Relaxed structures from a DFT study of interstitial O near the interface of amorphous Al2O3 on amorphous InGa3Zn2O8

They can include metastable forms and reference structures, such as a clean host or a free molecule. Learned potentials proposed many of the starting structures, and made any amorphous part.

A periodic cell (Al52Ga30In10O159Zn20, charge -2), relaxed in r2SCAN:
271
Lattice="11 0 0 0 11 0 0 0 25.3497" pbc="T T T"
Ga 8.365 3.899 0.222
O 7.881 9.359 0.227
O 0.292 9.905 0.278
In 2.506 3.905 0.426
Zn 7.613 0.322 0.695
Zn 3.598 0.694 0.686
O 5.639 7.191 0.768
Ga 5.542 5.225 0.943
Ga 9.601 9.075 0.933
Ga 3.421 7.345 1.006
O 3.686 5.475 1.137
O 8.956 5.467 1.125
O 5.783 3.178 1.196
In 10.988 6.181 1.244
O 1.51 7.729 1.192
O 8.984 2.819 1.6
O 2.99 2.306 1.677
Zn 10.935 2.858 1.723
O 3.312 10.106 1.714
O 0.362 0.975 1.776
Zn 1.457 9.748 1.898
O 6.306 0.339 2.135
O 9.022 10.552 2.113
O 0.792 4.469 2.331
O 9.9 7.785 2.338
Ga 6.074 2.075 2.602
O 6.038 5.492 2.77
Zn 8.326 6.389 2.76
O 3.945 7.833 2.76
O 7.294 8.002 3.068
Ga 10.299 0.357 3.204
Ga 5.651 7.285 3.246
Zn 8.726 3.633 3.3
Ga 3.88 9.861 3.44
In 7.332 10.021 3.447
Ga 2.864 2.022 3.464
O 0.429 9.832 3.611
O 7.323 2.39 3.926
O 4.697 2.513 3.859
Zn 4.846 4.547 3.911
O 1.051 6.742 3.862
Ga 10.788 8.064 3.949
O 2.879 0.344 4.102
Ga 1.333 4.837 4.073
O 10.053 1.889 4.274
O 8.756 5.229 4.276
Zn 2.892 7.155 4.378
O 5.471 9.822 4.352
O 1.802 2.972 4.571
O 3.178 5.217 4.643
O 8.769 10.678 4.858
O 5.215 7.257 5.092
O 3.056 8.944 5.052
Ga 8.367 1.51 5.242
Zn 1.675 10.338 5.163
Ga 5.564 2.413 5.565
O 5.978 4.235 5.588
O 10.123 7.988 5.623
O 0.595 4.742 5.818
Zn 10.768 2.947 5.874
Ga 4.781 8.918 5.965
O 6.739 1.133 6.146
In 7.869 5.029 6.206
Zn 4.87 5.884 6.333
O 8.821 2.913 6.465
In 2.511 3.855 6.537
Zn 10.858 6.351 6.649
O 4.119 2.429 6.722
In 9.168 9.512 6.651
O 0.666 10.295 6.733
O 4.71 10.495 7.003
O 7.128 9.1 7.111
O 1.039 2.499 7.409
O 9.23 5.859 7.445
O 1.417 7.096 7.549
Ga 6.512 10.812 7.545
O 6.374 6.033 7.558
O 3.721 5.12 7.664
O 4.308 8.086 7.735
Zn 1.545 0.63 7.821
O 8.737 0.218 7.913
Ga 0.946 8.792 7.877
Ga 4.544 1.909 8.437
In 8.119 2.341 8.459
O 10.183 8.965 8.517
Ga 3.971 9.818 8.645
Zn 3.039 6.741 8.678
In 6.264 7.807 8.733
O 6.222 1.23 8.768
O 3.241 0.728 8.87
Ga 5.504 4.84 8.882
O 2.157 9.498 9.019
O 7.203 4.103 9.062
Ga 0.468 2.805 9.22
Zn 8.894 5.282 9.252
O 9.786 3.438 9.374
O 0.341 0.873 9.527
O 5.66 9.753 9.532
O 4.539 3.326 9.602
Ga 9.656 10.998 9.586
O 1.744 4.04 9.736
O 4.899 6.311 9.852
O 7.878 7.228 9.93
Ga 9.549 8.017 9.999
O 8.473 1.282 10.28
O 10.314 6.407 10.27
Zn 2.138 0.082 10.45
Zn 6.284 0.271 10.738
Ga 3.146 3.288 10.799
O 2.458 6.953 10.764
O 9.53 9.652 10.908
In 0.918 5.482 11.12
O 2.216 1.823 11.361
O 3.261 9.83 11.382
In 9.182 2.711 11.591
Ga 4.2 6.348 11.631
Zn 7.672 6.402 11.749
O 10.981 3.685 11.881
O 5.04 1.32 11.97
O 3.464 4.624 12.03
O 8.253 4.602 12.125
Ga 2.354 8.422 12.06
O 7.37 0.178 12.374
O 5.866 6.708 12.355
Ga 8.631 9.878 12.558
O 10.319 1.228 12.785
Ga 1.136 1.514 12.826
O 7.934 8.187 12.844
Zn 4.038 10.859 12.859
O 3.618 7.516 13.115
O 0.898 8.437 13.106
Ga 6.299 1.809 13.229
O 0.786 5.651 13.229
Ga 6.154 8.203 13.414
O 2.09 0.091 13.505
O 6.023 3.657 13.59
Al 0.072 4.111 13.603
O 8.11 2.319 13.673
Zn 4.187 4.137 13.729
Al 7.813 4.154 13.791
O 5.609 9.938 13.833
O 1.241 2.868 14.052
Al 0.766 7.088 14.18
O 9.517 10.173 14.177
Ga 9.375 1.081 14.504
O 9.599 4.217 14.583
O 7.442 5.615 14.792
Al 3.66 7.451 14.946
O 5.446 1.416 15.006
O 10.246 7.263 15.03
O 4.166 5.651 15.065
O 5.699 7.58 15.148
Al 1.876 10.415 15.103
O 3.209 9.238 15.196
O 2.022 6.725 15.338
Al 6.222 10.848 15.26
Al 9.849 8.987 15.432
O 3.249 3.385 15.496
Al 5.841 5.776 15.657
Al 8.784 6.456 15.653
O 7.878 0.355 15.789
O 10.481 1.929 15.848
Al 1.425 2.489 15.821
Al 2.529 5.07 15.894
O 2.17 0.889 16.047
O 8.293 8.216 16.024
O 0.458 9.666 15.999
Al 4.772 2.682 16.124
O 0.832 4.245 16.175
Al 9.883 3.622 16.359
O 5.817 4.104 16.496
O 5.664 9.798 16.554
Al 6.619 8.235 16.699
Al 3.99 9.334 16.792
O 8.145 2.864 16.897
O 9.018 5.206 16.929
O 4.03 7.613 17.029
O 6.708 6.384 17.185
Al 7.364 4.394 17.345
Al 7.995 1.18 17.373
O 4.329 1.883 17.61
O 2.678 5.262 17.645
O 2.82 10.159 17.694
O 1.569 2.501 17.818
Al 1.008 9.59 17.771
Al 2.669 0.982 17.91
O 10.331 3.458 18.227
Al 1.207 4.322 18.231
Al 2.866 6.945 18.156
O 1.417 7.924 18.194
O 6.585 0.63 18.313
O 6.929 8.564 18.432
O 10.291 9.103 18.393
O 9.37 0.802 18.453
O 0.892 0.198 18.624
Al 10.944 1.8 18.567
O 0.169 5.725 18.626
Al 7.306 6.852 18.903
Al 9.519 5.043 18.98
Al 10.789 7.44 19.009
O 7.563 4.742 19.076
O 9.033 6.835 19.143
Al 5.166 1.553 19.174
Al 6.439 10.084 19.343
Al 9.495 10.282 19.416
O 3.441 0.927 19.663
O 4.801 9.35 19.664
O 3.494 6.82 19.79
O 1.932 4.241 20.048
O 5.985 2.916 20.11
O 6.015 6.446 20.061
O 0.502 1.895 20.288
O 7.98 10.073 20.258
Al 1.021 0.146 20.504
Al 6.207 4.705 20.49
O 5.76 0.473 20.609
Al 4.961 7.823 20.639
O 2.149 9.737 20.623
O 9.843 4.678 20.709
O 0.255 7.472 20.727
Al 3.83 10.471 20.671
Al 2.986 5.48 20.796
O 10.441 10.41 20.869
Al 1.383 3.034 21.227
Al 6.606 1.828 21.45
O 4.433 4.621 21.385
Al 0.124 5.798 21.558
Al 1.796 8.133 21.551
O 6.302 8.524 21.673
O 3.66 8.193 21.901
Al 7.657 9.535 21.911
O 8.291 2.332 21.959
O 7.239 4.881 22.019
O 1.885 6.229 21.952
Al 8.911 4.185 22.144
O 2.767 2.445 22.243
O 1.089 0.399 22.312
O 0.516 3.977 22.408
O 3.989 10.918 22.49
Al 10.69 10.185 22.637
Al 4.195 3.41 22.656
O 9.157 9.043 22.747
O 5.688 2.471 22.834
O 9.868 6.015 22.807
O 7.165 0.073 22.867
Al 2.567 0.83 23.054
O 0.886 8.825 23.057
Al 8.493 1.342 23.447
Al 6.639 5.769 23.44
O 5.062 6.378 23.494
Al 4.293 7.912 23.489
Al 5.444 10.794 23.537
Al 9.321 7.462 23.565
O 9.999 0.48 23.905
O 9.307 3.741 23.927
Al 0.072 3.974 24.07
O 7.648 7.099 24.056
O 5.451 9.142 24.181
O 4.092 3.499 24.421
O 2.962 8.028 24.645
O 2.152 0.585 24.716
Al 5.749 2.599 24.758
O 6.694 4.571 24.818
Al 1.133 8.395 24.792
O 5.146 0.88 24.887
O 7.569 1.913 24.858
O 0.964 5.172 24.996
O 10.34 7.705 25.005
O 0.54 2.61 25.102
Al 6.658 8.192 25.085
Al 0.439 0.767 25.247

A periodic cell (Al52Ga30In10O159Zn20, charge -2), relaxed in r2SCAN:
271
Lattice="11 0 0 0 11 0 0 0 25.3497" pbc="T T T"
Ga 8.36 3.898 0.237
O 7.872 9.363 0.232
O 0.282 9.902 0.277
In 2.496 3.893 0.449
Zn 7.609 0.328 0.714
Zn 3.599 0.677 0.685
O 5.628 7.186 0.771
Ga 9.59 9.067 0.938
Ga 5.532 5.215 0.957
Ga 3.414 7.337 0.996
O 3.677 5.468 1.138
O 5.782 3.168 1.208
O 8.962 5.449 1.16
O 1.503 7.725 1.192
In 10.993 6.172 1.272
O 8.968 2.799 1.608
O 2.999 2.285 1.684
Zn 10.915 2.842 1.724
O 3.304 10.076 1.691
O 0.357 0.963 1.776
Zn 1.444 9.738 1.897
O 9.008 10.541 2.128
O 6.297 0.323 2.154
O 0.811 4.428 2.327
O 9.888 7.778 2.339
Ga 6.06 2.061 2.616
O 6.024 5.473 2.782
Zn 8.325 6.364 2.797
O 3.93 7.806 2.756
O 7.287 7.977 3.079
Ga 10.294 0.346 3.205
Zn 8.723 3.604 3.316
Ga 5.639 7.267 3.251
Ga 3.864 9.817 3.417
Ga 2.865 1.992 3.468
In 7.319 9.994 3.467
O 0.418 9.818 3.61
O 1.003 6.686 3.834
O 7.31 2.369 3.941
O 4.689 2.488 3.882
Zn 4.846 4.528 3.941
Ga 10.772 8.046 3.955
O 2.883 0.306 4.085
Ga 1.317 4.778 4.083
O 10.038 1.872 4.277
O 8.738 5.189 4.307
Zn 2.848 7.098 4.341
O 5.444 9.745 4.345
O 1.799 2.916 4.591
O 3.155 5.173 4.647
O 8.763 10.653 4.878
O 2.994 8.89 5.014
O 5.18 7.196 5.088
Ga 8.346 1.476 5.242
Zn 1.666 10.335 5.157
Ga 5.546 2.369 5.593
O 5.964 4.19 5.62
O 10.098 7.967 5.619
O 0.584 4.687 5.826
Zn 10.732 2.909 5.914
Ga 4.685 8.836 5.939
O 6.71 1.052 6.136
In 7.862 4.948 6.247
Zn 4.87 5.854 6.366
O 8.797 2.83 6.498
In 2.498 3.801 6.55
Zn 10.837 6.325 6.63
In 9.195 9.538 6.685
O 0.665 10.267 6.73
O 4.113 2.382 6.765
O 4.589 10.429 6.947
O 7.169 9.114 7.165
O 1.007 2.453 7.454
O 9.274 5.71 7.469
O 1.462 7.037 7.454
Ga 6.353 10.729 7.515
O 6.391 6.011 7.575
O 3.733 5.049 7.688
O 4.288 8.012 7.708
Ga 0.966 8.72 7.815
Zn 1.508 0.574 7.877
O 8.965 0.22 8.046
O 10.199 8.752 8.4
Ga 4.545 1.873 8.49
In 8.102 2.181 8.503
Ga 3.906 9.748 8.619
O 6.219 1.147 8.739
Zn 3.027 6.68 8.661
In 6.28 7.774 8.771
O 3.23 0.695 8.89
Ga 5.519 4.796 8.88
O 7.201 4.001 8.987
O 2.109 9.471 9.005
Ga 0.456 2.773 9.258
Zn 8.87 5.168 9.269
O 5.597 9.702 9.439
O 9.723 3.262 9.462
O 0.39 0.87 9.682
O 4.57 3.289 9.653
O 1.727 4.022 9.74
Ga 9.71 10.964 9.759
O 4.927 6.269 9.854
O 7.92 7.157 9.941
Ga 9.618 7.877 9.898
O 10.33 6.255 10.236
Zn 2.182 0.123 10.503
O 8.367 1.078 10.499
O 2.449 6.957 10.7
Zn 6.452 0.013 10.797
Ga 3.143 3.348 10.796
O 9.9 9.468 10.896
In 0.955 5.476 11.164
O 3.252 9.82 11.396
O 2.366 1.847 11.469
In 9.178 2.675 11.603
Ga 4.265 6.441 11.627
Zn 7.723 6.363 11.808
O 10.999 3.659 11.883
O 7.296 9.691 11.912
O 5.285 1.113 12.001
O 3.479 4.701 12.011
Ga 2.281 8.413 11.992
O 8.19 4.508 12.103
O 5.927 6.969 12.265
Ga 8.992 9.368 12.546
O 10.334 1.248 12.832
Ga 1.167 1.523 12.847
Zn 4.09 10.753 12.896
O 0.791 8.39 13.005
O 3.535 7.515 13.059
O 8.337 7.73 13.184
Ga 6.475 8.466 13.245
O 0.754 5.638 13.275
Ga 6.1 1.957 13.357
O 2.099 0.081 13.515
O 7.974 2.168 13.582
O 5.948 3.763 13.611
Al 0.061 4.08 13.607
Al 7.793 4.118 13.788
Zn 4.079 4.236 13.755
O 5.747 10.117 13.92
O 1.264 2.879 14.064
Al 0.761 7.11 14.182
O 9.505 10.136 14.171
Ga 9.366 1.054 14.512
O 9.548 4.089 14.524
O 7.448 5.58 14.794
Al 3.729 7.526 14.861
O 5.423 1.528 15.122
O 4.176 5.731 15.05
O 5.743 7.675 15.068
Al 1.925 10.484 15.145
O 10.323 7.301 15.157
O 3.265 9.302 15.172
O 2.059 6.822 15.312
Al 6.239 10.966 15.376
O 3.228 3.483 15.516
Al 9.883 9.02 15.503
Al 5.854 5.868 15.612
Al 8.763 6.546 15.584
O 7.922 0.411 15.832
Al 1.419 2.547 15.838
O 10.478 1.943 15.863
Al 2.502 5.17 15.891
O 8.305 8.284 16.04
O 0.491 9.743 16.008
O 2.213 0.971 16.056
O 0.803 4.303 16.145
Al 4.733 2.809 16.203
Al 9.864 3.655 16.349
O 5.794 4.202 16.513
O 5.665 9.868 16.608
Al 6.613 8.291 16.669
Al 4.005 9.367 16.794
O 8.128 2.93 16.882
O 9.03 5.265 16.864
O 4.071 7.659 17.046
O 6.727 6.451 17.15
Al 7.37 4.491 17.298
Al 8.011 1.262 17.407
O 2.656 5.323 17.64
O 4.306 1.984 17.668
O 2.824 10.211 17.669
O 1.559 2.562 17.819
Al 1.025 9.64 17.781
Al 2.67 1.038 17.928
O 10.318 3.505 18.219
Al 1.199 4.375 18.24
Al 2.887 7 18.157
O 1.43 7.972 18.196
O 6.583 0.697 18.31
O 6.929 8.614 18.418
O 10.298 9.155 18.376
O 9.373 0.857 18.483
O 0.906 0.252 18.623
Al 10.943 1.851 18.575
O 0.164 5.769 18.626
Al 7.309 6.907 18.88
O 7.57 4.801 19.043
Al 9.511 5.09 18.972
Al 10.791 7.483 18.998
O 9.036 6.886 19.131
Al 5.168 1.608 19.201
Al 6.437 10.129 19.327
Al 9.492 10.318 19.417
O 3.438 0.957 19.678
O 4.805 9.39 19.671
O 3.501 6.852 19.794
O 6.024 6.488 20.048
O 6.004 2.964 20.12
O 1.926 4.278 20.05
O 0.502 1.933 20.293
O 7.975 10.104 20.254
Al 1.022 0.183 20.508
Al 6.223 4.751 20.483
O 5.771 0.52 20.611
Al 4.967 7.856 20.64
O 2.145 9.765 20.617
O 9.84 4.712 20.697
O 0.253 7.511 20.718
Al 3.826 10.497 20.679
Al 2.988 5.513 20.799
O 10.443 10.438 20.866
Al 1.38 3.072 21.235
O 4.431 4.651 21.386
Al 6.615 1.873 21.46
Al 0.115 5.834 21.545
Al 1.793 8.162 21.55
O 6.297 8.551 21.685
O 1.876 6.258 21.948
O 3.657 8.221 21.901
Al 7.656 9.559 21.908
O 8.299 2.357 21.976
O 7.244 4.909 22.019
Al 8.927 4.229 22.155
O 1.091 0.423 22.313
O 2.763 2.479 22.251
O 0.495 4.001 22.412
O 3.991 10.944 22.491
Al 10.689 10.202 22.636
Al 4.195 3.443 22.666
O 9.155 9.059 22.741
O 5.688 2.502 22.843
O 9.85 6.04 22.788
O 7.165 0.086 22.873
Al 2.567 0.858 23.058
O 0.883 8.844 23.057
Al 8.49 1.35 23.453
Al 6.635 5.775 23.451
O 5.057 6.386 23.488
Al 4.286 7.919 23.489
Al 5.445 10.798 23.538
Al 9.309 7.479 23.566
O 9.999 0.488 23.905
O 9.305 3.775 23.945
Al 0.072 3.979 24.083
O 7.641 7.108 24.066
O 5.438 9.148 24.191
O 4.085 3.505 24.434
O 2.949 8.019 24.638
O 2.15 0.589 24.716
Al 5.745 2.604 24.766
O 6.687 4.576 24.831
Al 1.12 8.391 24.791
O 5.147 0.883 24.889
O 7.568 1.918 24.865
O 0.962 5.173 25.011
O 10.332 7.702 25.004
O 0.534 2.607 25.105
Al 6.646 8.197 25.094
Al 0.436 0.762 25.249

A periodic cell (Al52Ga30In10O159Zn20), relaxed in r2SCAN:
271
Lattice="11 0 0 0 11 0 0 0 25.3497" pbc="T T T"
Ga 8.363 3.897 0.228
O 7.87 9.373 0.227
O 0.287 9.903 0.281
In 2.511 3.896 0.431
Zn 7.58 0.331 0.708
Zn 3.612 0.675 0.678
O 5.615 7.189 0.74
Ga 9.587 9.084 0.93
Ga 5.541 5.228 0.955
Ga 3.429 7.333 1.002
O 5.787 3.185 1.202
O 3.683 5.463 1.157
O 8.946 5.455 1.156
O 1.509 7.721 1.2
In 10.978 6.183 1.252
O 8.971 2.811 1.614
O 2.99 2.286 1.673
Zn 10.917 2.863 1.696
O 3.288 10.102 1.722
O 0.361 0.983 1.766
Zn 1.438 9.706 1.904
O 8.986 10.55 2.133
O 6.272 0.337 2.16
O 0.78 4.456 2.324
O 9.863 7.788 2.331
Ga 6.032 2.077 2.607
O 6.006 5.493 2.793
Zn 8.299 6.39 2.767
O 3.924 7.817 2.772
O 7.257 7.987 3.103
Ga 10.289 0.369 3.164
Zn 8.68 3.655 3.283
Ga 5.617 7.274 3.307
Ga 3.84 9.853 3.445
Ga 2.813 1.994 3.451
In 7.283 10.004 3.458
O 0.375 9.822 3.605
O 7.269 2.42 3.942
O 4.642 2.513 3.855
Zn 4.766 4.548 3.881
O 0.948 6.709 3.879
Ga 10.709 8.062 3.964
O 2.842 0.327 4.128
Ga 1.266 4.802 4.075
O 10.004 1.849 4.282
O 8.717 5.224 4.303
Zn 2.8 7.125 4.313
O 5.412 9.774 4.383
O 1.748 2.935 4.571
O 3.109 5.198 4.654
O 8.661 10.664 4.918
O 2.948 8.902 5.035
O 5.155 7.219 5.14
Zn 1.596 10.329 5.147
Ga 8.309 1.504 5.217
Ga 5.497 2.424 5.55
O 5.904 4.238 5.598
O 10.037 7.978 5.643
O 0.525 4.686 5.824
Zn 10.699 2.896 5.866
Ga 4.627 8.853 5.958
O 6.662 1.131 6.134
In 7.804 4.981 6.206
Zn 4.798 5.832 6.359
O 8.753 2.86 6.496
In 2.435 3.817 6.521
Zn 10.753 6.308 6.593
O 4.051 2.409 6.716
In 9.121 9.555 6.683
O 0.53 10.256 6.698
O 4.548 10.443 6.984
O 7.086 9.136 7.195
O 0.947 2.426 7.434
Ga 6.324 10.792 7.419
O 9.184 5.739 7.482
O 1.313 7.026 7.537
O 6.303 5.998 7.612
O 3.644 5.063 7.697
Zn 1.455 0.544 7.808
O 4.203 8.046 7.759
Ga 0.837 8.725 7.805
O 8.811 0.234 8.065
Ga 4.435 1.904 8.433
In 8.025 2.207 8.473
O 10.09 8.866 8.506
O 6.118 1.167 8.711
Zn 2.923 6.68 8.665
In 6.164 7.806 8.742
Ga 3.847 9.781 8.654
O 3.144 0.721 8.883
Ga 5.435 4.812 8.9
O 2.016 9.526 8.916
O 7.122 3.998 9.07
Ga 0.37 2.715 9.213
Zn 8.811 5.091 9.234
O 9.644 3.198 9.512
O 4.483 3.289 9.636
O 5.492 9.707 9.592
O 0.247 0.833 9.673
O 1.615 3.96 9.77
Ga 9.583 10.897 9.759
O 4.805 6.286 9.886
Ga 9.466 7.892 9.934
O 7.746 7.283 9.981
O 10.088 6.232 10.344
Zn 1.97 0.085 10.413
Zn 6.252 0.261 10.581
O 8.211 0.975 10.563
O 2.234 6.877 10.692
Ga 3.064 3.31 10.799
O 9.745 9.456 11.003
In 0.769 5.392 11.149
O 3.016 9.769 11.312
O 2.365 1.76 11.463
Zn 7.746 6.188 11.643
In 9.155 2.543 11.662
Ga 4.242 6.33 11.663
Ga 2.166 8.307 11.922
O 5.258 1.122 12.023
O 10.963 3.557 11.961
O 3.46 4.624 12.043
O 8.217 4.412 12.144
O 5.956 6.619 12.362
Zn 3.915 10.834 12.647
O 10.357 1.078 12.847
Ga 1.16 1.495 12.845
Ga 9.761 9.088 12.848
O 8.356 7.853 12.921
O 3.487 7.496 12.991
O 0.578 8.317 12.971
O 5.759 9.714 13.148
O 0.662 5.631 13.277
Ga 6.215 1.785 13.423
Ga 6.564 8.014 13.385
O 2.087 0.031 13.51
O 8.07 2.107 13.652
O 6.016 3.622 13.694
Al 0.075 4.04 13.678
Zn 4.17 4.144 13.745
Al 7.829 4.066 13.838
O 6.79 10.582 13.77
O 1.302 2.835 14.066
Al 0.707 7.05 14.256
O 9.695 10.028 14.426
Ga 9.483 0.966 14.589
O 9.565 4.047 14.594
O 7.501 5.603 14.787
Al 3.734 7.5 14.821
O 4.216 5.714 15.013
O 5.79 7.62 15.062
O 3.38 9.295 15.109
O 5.501 1.442 15.2
Al 2.041 10.489 15.162
O 2.089 6.806 15.271
O 10.334 7.298 15.291
Al 6.503 0.026 15.508
O 3.294 3.458 15.509
Al 5.886 5.798 15.632
Al 8.782 6.507 15.719
Al 1.486 2.531 15.845
O 10.575 1.921 15.907
Al 2.557 5.141 15.875
Al 9.976 9.012 15.927
O 8.146 0.401 15.983
O 0.696 9.684 16.041
O 2.324 0.976 16.052
O 0.864 4.296 16.098
O 8.309 8.237 16.09
Al 4.788 2.765 16.208
Al 9.905 3.611 16.39
O 5.846 4.167 16.517
O 5.764 9.801 16.458
Al 6.644 8.234 16.715
Al 4.101 9.363 16.739
O 9.055 5.214 16.928
O 8.17 2.908 16.956
O 4.126 7.653 17.011
O 6.754 6.409 17.164
Al 7.39 4.45 17.365
Al 8.093 1.269 17.533
O 2.707 5.328 17.619
O 2.96 10.218 17.648
O 4.372 1.992 17.697
O 1.633 2.559 17.813
Al 1.198 9.645 17.78
Al 2.761 1.046 17.937
O 10.286 9.143 18.126
O 10.395 3.49 18.227
Al 2.959 6.995 18.159
O 1.497 7.979 18.227
O 6.616 0.635 18.289
Al 1.264 4.369 18.254
O 6.929 8.58 18.442
O 9.463 0.855 18.547
O 0.988 0.227 18.605
Al 0.028 1.838 18.575
O 0.208 5.766 18.573
Al 7.343 6.877 18.926
Al 9.561 5.088 18.963
Al 10.848 7.462 18.959
O 7.606 4.812 19.084
O 9.085 6.901 19.093
Al 5.221 1.585 19.225
Al 6.475 10.094 19.387
Al 9.559 10.264 19.367
O 3.495 0.94 19.689
O 4.825 9.375 19.661
O 3.554 6.834 19.791
O 1.957 4.278 20.044
O 6.065 2.94 20.125
O 6.056 6.473 20.083
O 8.056 10.081 20.23
O 0.567 1.909 20.286
Al 1.08 0.163 20.499
Al 6.242 4.73 20.518
O 5.843 0.494 20.61
O 2.189 9.745 20.592
O 9.879 4.726 20.684
O 0.285 7.51 20.68
Al 5.001 7.851 20.651
Al 3.859 10.47 20.687
Al 3.025 5.507 20.802
O 10.533 10.338 20.799
Al 1.407 3.07 21.237
O 4.459 4.622 21.377
Al 6.67 1.851 21.482
Al 0.142 5.842 21.544
Al 1.823 8.157 21.542
O 6.343 8.596 21.632
O 1.902 6.262 21.933
O 3.687 8.23 21.898
Al 7.706 9.58 21.901
O 8.348 2.362 21.975
O 7.276 4.9 22.03
O 2.779 2.47 22.25
Al 8.964 4.235 22.151
O 1.116 0.397 22.295
O 0.512 4.003 22.403
O 4.019 10.95 22.481
Al 10.724 10.183 22.612
Al 4.218 3.421 22.663
O 9.191 9.064 22.733
O 5.713 2.487 22.841
O 9.872 6.045 22.778
O 7.203 0.108 22.86
O 0.908 8.826 23.048
Al 2.586 0.846 23.052
Al 6.655 5.776 23.45
O 5.078 6.394 23.441
Al 8.537 1.371 23.463
Al 4.293 7.918 23.496
Al 5.474 10.807 23.53
Al 9.325 7.48 23.561
O 10.036 0.487 23.886
O 9.327 3.776 23.945
Al 0.093 3.981 24.077
O 7.656 7.116 24.055
O 5.458 9.151 24.164
O 4.104 3.503 24.426
O 2.96 8.018 24.646
O 2.166 0.574 24.707
Al 5.761 2.61 24.764
O 6.694 4.581 24.827
Al 1.133 8.389 24.791
O 5.175 0.88 24.893
O 7.59 1.928 24.867
O 0.974 5.18 25.005
O 10.342 7.707 25.002
O 0.56 2.608 25.093
Al 6.654 8.201 25.082
Al 0.456 0.76 25.239
